Calculated properties

[r²SCAN] monoclinic ZrO2, Mg substitutional on Zr next to a H interstitial defect (Mg_Zr–H_i), defect charge of -1: Bader charge of one Zr atom 3.7 Å from the defect center = 2.65 e, Bader charge of one Zr atom 3.9 Å from the defect center = 2.65 e